DFT results

SbF3 (solid) (molecular crystal, space group Ama2, 2 formula units per primitive cell) was studied in r²SCAN+rVV10//rev-vdW-DF2 (remark: the same calculation in rev-vdW-DF2 missed its lab check on differences between like compounds; melting and decomposition are ignored; the crystal's bond lengths may be wrong, to judge by measurements), where its log10(p_vap/Pa) at 25 °C equals -6.9, its log10(p_vap/Pa) at 150 °C equals -0.7, its log10(p_vap/Pa) at 200 °C equals 0.9, its log10(p_vap/Pa) at 250 °C equals 2.1 and its temperature at which the vapour pressure of the solid reaches 1 Torr equals 523 K.

Al0.67Sc0.33N (wurtzite, bulk) (ordered alloy with zigzag chains of the rarer cation, stress-free) was studied in PBEsol on r²SCAN+rVV10 geometries (remark: not checked against measurements), where its optical permittivity normal to (0001) equals 5.7.

Within HSE06 hybrid DFT, a defect pair of a N self-interstitial and a N self-interstitial (N_i–N_i) in wurtzite gallium mononitride (charge +1, spin 1/2, about C1 symmetry, nucleus: Ga with 4 N at 1.91 to 1.96 Å, 2.45 Å from the atom with the most spin) is found to have a ⁶⁹Ga nuclear quadrupole coupling eQV_zz/h of 20.8 MHz, a ηQ of 0.69, a Voronoi spin population of the atom of 0.008 electrons, an integrated s spin density inside the atomic PAW sphere of 0.002 electrons, a l = 1 component of the spin population in the atom's PAW sphere of 0.001 electrons and a d-orbital spin population in the atom's PAW sphere of 0.006 electrons.

Within RPBE//rev-vdW-DF2, AlClF2(a) → AlClF(a) + F(a) on IrAl(110)-Al/Ir (remark: this method puts whole depositions too far uphill) is found to have a reaction energy relative to isolated adsorbed species, without coadsorbate interactions of 0.58 eV.

[Ru(CH3N5)(OH)(H2O)4]²⁺ dissolved in water (octahedral, doublet, ligand bound by 1 ring N, protonated at ring N; ligand, in any protonation state: 5-aminotetrazolate) was studied in B3LYP-D4/C-PCM with 12 explicit outer waters, where its mean coordination bond length ⟨Ru–N(ring)⟩ equals 2.047 angstrom, its mean Ru–O(hydroxido) bond length equals 1.963 angstrom, its average Ru–OH₂ bond length equals 2.096 angstrom, its number of hydrogen bonds donated to outer-sphere water molecules equals 10 and its number of hydrogen bonds donated to the solute by outer-shell water molecules equals 3.

Hf(NEt2)4 adsorbed on hydroxylated monoclinic HfO2(-111), with 2.3 terminal OH and 2.3 bridging OH per nm² (molecular adsorption, coverage 0.57 nm⁻²) was studied in ωB97M-V//r²SCAN+rVV10 (remark: not checked against measurements; at best metastable, as a reacted form is lower in r2SCAN+rVV10), where its ΔE_ads (negative means binding) equals -1.80 eV.

Within HSE06 hybrid DFT, an unsaturated bond on Si coordinated by two Si atoms and one O atom close to where the HfO2/SiO2 film meets the Si(001) surface (model 2) (depth 0.6 Å in the Si, upper (001) face against SiO2, interface 1) (remark: one site in one model; this method failed its lab check) is found to have a trap energy ET − EV for the 0/-1 transition, referenced to the Si valence band of 1.09 eV, an energy from the 0/-1 defect level up to the conduction band minimum of silicon of 0.03 eV, a 0/-1 trap level above the valence band edge of amorphous SiO2 of 5.06 eV, a conduction band minimum of amorphous SiO2 minus the (0/-1) charge transition level of 2.41 eV, a 0/-1 trap level above the valence band edge of amorphous HfO2 of 4.42 eV and a conduction band minimum of amorphous HfO2 minus the (0/-1) charge transition level of 1.13 eV.

I transfer from adsorbed TiI3 to the Si/Ti-terminated C54-TiSi2(131) surface (unit cell with a < b < c) to give TiI2* and I* was studied in harmonic transition-state theory on rev-vdW-DF2 (remark: this method missed its lab check on barriers), where its lg(k_fwd/s⁻¹) at 200 °C equals 10.8, its lg(k_fwd/s⁻¹) at 300 °C equals 11.1, its lg(k_fwd/s⁻¹) at 400 °C equals 11.4 and its log10 of the reverse reaction rate per site in s⁻¹ at unit coverages and 300 °C equals 8.9.

An O atom (neighbours Ga at 1.91 Å (which has 5 O), Zn at 1.94 Å (4 O), In at 2.07 Å (6 O)) in amorphous In-Ga-Zn-O (In:Ga:Zn = 2:1:2) (melt-quench model no. 1, without defects, 1 eV smearing, energy calibration from the experimental ZnO peak position) was studied in r²SCAN with half a core hole (remark: such values missed their lab check; a learned potential made the glass), where its X-ray absorption onset E_onset at the O K edge (0.25 Mb criterion) equals 531.66 eV, its O K-edge XAS centroid (528–548 eV) equals 538.95 eV, its energy position of peak 1 of 3 in the O K-edge X-ray absorption near-edge structure equals 534.1 eV, its energy of the 2nd of 3 maxima in the oxygen K-edge X-ray absorption spectrum equals 537.7 eV and its energy of the 3rd of 3 absorption maxima at the oxygen K edge equals 543.3 eV.

The reaction Si-O + HF → Si-F + H-O of one molecule with one Si-O bond in amorphous silicon oxycarbide with 9% C and no H (modelled as Si42C10O64) (at one 1.67 Å bond picked for a low transition state, with the attacked Si bonded to 4 O, and the leaving O to 2 Si at an angle of 133° to the bond) was studied in transition-state theory on r²SCAN+rVV10 (remark: not checked against measurements; the glass is a bond-switching model; no tunnelling or back reaction), where its log10 of the attempt frequency in s⁻¹ at 25 °C, including the zero-point energy factor equals 13.0, its log₁₀ of the elementary-step rate constant in s⁻¹ once the molecule has reached the bond, at 400 °C equals 7.7, its reaction rate per bond at 400 °C in equilibrium with a gas reservoir at 1 bar (log10 of the value in s⁻¹) equals 5.0, its log10 of the attempt frequency in s⁻¹ at 400 °C, including the zero-point energy factor equals 12.3, its log₁₀ of the elementary-step rate constant in s⁻¹ once the molecule has reached the bond, at 900 °C equals 9.4 and its reaction rate per bond at 900 °C in equilibrium with a gas reservoir at 1 bar (log10 of the value in s⁻¹) equals 5.3.

Within PBEsol on r²SCAN geometries, one impact of a neutral 56 eV Ar atom on graphite(0001) (incident along the normal, on a line that passes 0.70 Å from C at the top and 0.72 Å from C at the top, slab at 0 K, at the moment of the greatest force on the projectile) (remark: not checked against measurements; one trajectory, not a mean) is found to have a system potential energy measured from that of the unperturbed target and the free projectile of 23.29 eV.

An F atom (bonded to C; one of 6 alike) of intact adsorbed hexafluoroacetylacetone (enol) on amorphous InGaZnO4 with 6.9 OH per nm² (coverage 0.86 per nm²) was studied in PBEsol ΔSCF on r²SCAN+rVV10 geometries (remark: its lab check passed, but had no case like this; one small patch, and a learned potential made the glass; the surface is metastable, as it has a lower form; at best metastable, as a reacted form is lower; a bond of the surface opens), where its F 1s core-level binding energy (CLBE, from the surface's pre-adsorption vacuum level, aligned to one measured peak) equals 693.05 eV.

gaseous ScHEt2 (name: diethylhydridoscandium) was studied in ωB97X-D3(BJ), where its Sc partial atomic charge (Hirshfeld) equals 0.55 e, its q_Hirshfeld(terminal H on central Sc) equals -0.26 e and its Hirshfeld charge of each ethyl fragment equals -0.14 e.

hafnium indium carbide MAX phase (crystal structure from r2SCAN) was studied in r²SCAN + spin-orbit coupling, where its average Fermi velocity equals 7.18 ×10⁵ m/s.

the cleavage of the Si–Si bond in the Si cluster model SiF3-SiH3 by aqueous HF2⁻ (extra explicit waters: 3, etchant: 1 M, mechanism: associative) was studied in r²SCAN-D4/SMD//B3LYP-D4 (remark: this method missed its lab check), where its free energy of activation ΔG_act (25 °C, max. rise from reactants or any prior minimum) equals 52.2 kJ mol⁻¹ and its log10 of the reaction rate per bond in 1/s from the Eyring equation at 25 °C with 1 M etchant equals 3.6.

AuAl (P21/m) (r2SCAN structure, axes b < a < c) was studied in PBEsol + Boltzmann transport with a constant mean free path (remark: not checked against measurements), where its three-axis-averaged transverse orbital Δρ/ρ(0) at Bℓ = 100 T nm (ℓ the mean free path) equals 2.2 %, its three-axis-averaged transverse orbital Δρ/ρ(0) at Bℓ = 1000 T nm (ℓ the mean free path) equals 46 %, its longitudinal orbital MR (three-axis average, field × mean free path = 100 T nm) equals 0.76 % and its longitudinal orbital MR (three-axis average, field × mean free path = 1000 T nm) equals 15 %.